Calculated properties

Calculations on La2PtCuSi4 (space group Amm2) with r2SCAN yield an electrons per atom (filled shells, La 5d) of 2.3, a band centre from the Fermi level (filled shells, La 5d) of -2.80 eV, an electrons per atom (filled shells, La 4f) of 0.2, a band centre from the Fermi level (filled shells, La 4f) of -1.95 eV, an electrons per atom (filled shells, Pt 5d) of 8.9 and a band centre from the Fermi level (filled shells, Pt 5d) of -4.63 eV.
With r²SCAN+U+rVV10, we obtain for K2TlCu2Cl6 (space group C2/m) an electrons per atom (filled shells, K 3p) of 6.0, a band centre from the Fermi level (filled shells, K 3p) of -12.77 eV, an electrons per atom (filled shells, Tl 6s) of 1.9, a band centre from the Fermi level (filled shells, Tl 6s) of -3.68 eV, an electrons per atom (filled shells, Tl 6p) of 0.8 and an electrons per atom (filled shells, Cu 3d) of 9.6.
Calculations on ordered AcGa0.5Al0.5O3 (space group Fm-3m) with r2SCAN yield an electrons per atom (filled shells, Ac 6d) of 1.0, a band centre from the valence band top (filled shells, Ac 6d) of -2.34 eV, an electrons per atom (filled shells, Ac 5f) of 0.4, a band centre from the valence band top (filled shells, Ac 5f) of -2.07 eV, an electrons per atom (filled shells, O 2p) of 4.9 and a band centre from the valence band top (filled shells, O 2p) of -1.87 eV.
With r²SCAN+rVV10, we obtain for NbO2Br (space group Pnma) an electrons per atom (filled shells, Nb 4d) of 2.6, a band centre from the valence band top (filled shells, Nb 4d) of -4.25 eV, an electrons per atom (filled shells, O 2p) of 4.8, a band centre from the valence band top (filled shells, O 2p) of -3.53 eV, an electrons per atom (filled shells, Br 4p) of 5.3 and a band centre from the valence band top (filled shells, Br 4p) of -1.41 eV.
Calculations on BaMnCm2S5 (space group I4/mcm) with r2SCAN yield an electrons per atom (filled shells, Ba 5p) of 6.0, a band centre from the valence band top (filled shells, Ba 5p) of -12.62 eV, an electrons per atom (filled shells, Mn 3d) of 5.4, a band centre from the valence band top (filled shells, Mn 3d) of -2.59 eV, an electrons per atom (filled shells, Cm 6d) of 1.9 and an electrons per atom (filled shells, Cm 5f) of 7.1.
Calculations on SrYGa (space group Pnma) with r2SCAN yield an electrons per atom (filled shells, Y 4d) of 2.0, a band centre from the valence band top (filled shells, Y 4d) of -1.29 eV, an electrons per atom (filled shells, Ga 4s) of 1.3, a band centre from the valence band top (filled shells, Ga 4s) of -5.76 eV, an electrons per atom (filled shells, Ga 4p) of 3.2 and a band centre from the valence band top (filled shells, Ga 4p) of -1.08 eV.
Calculations on In2HfI6 (space group R-3) with r²SCAN+rVV10 yield an electrons per atom (filled shells, In 5s) of 1.9, a band centre from the valence band top (filled shells, In 5s) of -2.70 eV, an electrons per atom (filled shells, In 5p) of 1.0, an electrons per atom (filled shells, Hf 5d) of 2.7, an electrons per atom (filled shells, I 5p) of 5.2 and a band centre from the valence band top (filled shells, I 5p) of -2.17 eV.
With r²SCAN+rVV10, we obtain for C12H15N3O7S (space group P21) an electrons per atom (filled shells, C 2p) of 2.6, a band centre from the valence band top (filled shells, C 2p) of -5.51 eV, an electrons per atom (filled shells, H 1s) of 0.5, a band centre from the valence band top (filled shells, H 1s) of -7.26 eV, an electrons per atom (filled shells, O 2p) of 4.7 and a band centre from the valence band top (filled shells, O 2p) of -4.57 eV.
Calculations on K2Ba2US6 (space group C2/m) with r²SCAN+rVV10 yield an electrons per atom (filled shells, K 3p) of 6.0, a band centre from the valence band top (filled shells, K 3p) of -12.94 eV, an electrons per atom (filled shells, Ba 5p) of 6.0, a band centre from the valence band top (filled shells, Ba 5p) of -11.80 eV, an electrons per atom (filled shells, U 6d) of 2.9 and an electrons per atom (filled shells, U 5f) of 2.7.
With r2SCAN, we obtain for Gd5Pd2O12 (space group C2/m) an electrons per atom (filled shells, O 2p) of 4.8 and a band centre from the Fermi level (filled shells, O 2p) of -2.15 eV.
With r2SCAN, we obtain for Ba8RhPd2Pt (space group Cmmm) an electrons per atom (filled shells, Ba 5p) of 6.0, a band centre from the Fermi level (filled shells, Ba 5p) of -13.97 eV, an electrons per atom (filled shells, Rh 4d) of 9.1, a band centre from the Fermi level (filled shells, Rh 4d) of -1.52 eV, an electrons per atom (filled shells, Pd 4d) of 9.7 and a band centre from the Fermi level (filled shells, Pd 4d) of -2.65 eV.
Calculations on AgTiS2 (space group P63/mmc) with r2SCAN yield an electrons per atom (filled shells, Ag 4d) of 9.8, a band centre from the Fermi level (filled shells, Ag 4d) of -4.69 eV, an electrons per atom (filled shells, Ti 3d) of 2.8, a band centre from the Fermi level (filled shells, Ti 3d) of -3.21 eV, an electrons per atom (filled shells, S 3p) of 4.7 and a band centre from the Fermi level (filled shells, S 3p) of -4.16 eV.
With r2SCAN, we obtain for Hf2RhIr (space group Cmcm) an electrons per atom (filled shells, Hf 5d) of 2.9, a band centre from the Fermi level (filled shells, Hf 5d) of -3.11 eV, an electrons per atom (filled shells, Rh 4d) of 8.3, a band centre from the Fermi level (filled shells, Rh 4d) of -3.22 eV, an electrons per atom (filled shells, Ir 5d) of 7.9 and a band centre from the Fermi level (filled shells, Ir 5d) of -3.40 eV.
Calculations on Y3NiIn5 (space group P-62m) with r2SCAN yield an electrons per atom (filled shells, In 5p) of 2.3 and a band centre from the Fermi level (filled shells, In 5p) of -2.78 eV.
With r2SCAN, we obtain for SrCu5Si2 (space group Immm) an electrons per atom (filled shells, Cu 3d) of 9.7, a band centre from the Fermi level (filled shells, Cu 3d) of -3.26 eV, an electrons per atom (filled shells, Si 3p) of 3.7 and a band centre from the Fermi level (filled shells, Si 3p) of -3.30 eV.
With r2SCAN, we obtain for Sc2Zr4In3N3 (space group C2/c) an electrons per atom (filled shells, In 5p) of 2.3, a band centre from the Fermi level (filled shells, In 5p) of -2.57 eV, an electrons per atom (filled shells, N 2p) of 4.1 and a band centre from the Fermi level (filled shells, N 2p) of -5.05 eV.